First-principles data

| Formula | Space group | Functional | Formation energy from the elements [eV/atom] |
|---|---|---|---|
| tetragonal MnNiZnO4 | P4_122, tetragonal | r²SCAN+U | -1.71 |